First-principles data

PW6B95-D3(BJ)//ωB97X-D3(BJ) run on gas-phase ligand exchange between RuH3(O)F and SiH4 to form RuH4(O) and SiH3F (remark: not checked against measurements; a species has a lower, rearranged form) finished: activation enthalpy at 298 K (from separated reactants, singlet path) = 7.1 kJ/mol
HSE06 on r2SCAN geometries run on a-GaZnO (Ga:Zn = 5:1), O atom (bonded to 3 Ga at 1.80 to 2.07 Å), defect-free, melt-quenched sample 5 (remark: such values missed their lab check; a learned potential made the glass) finished: quadrupole coupling C_Q of ¹⁷O = 5.00 MHz